At the HISS level, an N vacancy with added F near the interface of h-BN on monolayer WSe2 (1.9 Å into the h-BN from interface 1) (remark: one site in one model; includes a wider rearrangement of the stack; not checked against measurements) shows a binding energy (positive if bound) relative to a free F atom (charge +1 before and after) of 4.06 eV and a binding energy (positive if bound) relative to a free F atom (Fermi level at the VBM of monolayer WSe2) of 4.60 eV. At the DFT-r2SCAN level, C on Al's site in wurtzite AlN (P63mc) (net spin 0 μB at charge -1 and 1 μB at charge -2, in a metastable form at charge -1) (remark: it has rearranged away from the named sites; one charge is never the lowest (negative U); one vibration describes it poorly; from an extrapolated curve; such barriers missed their lab check, and real ones can be far lower) shows a Marcus capture barrier (electron capture at charge -1) of 0.26 eV.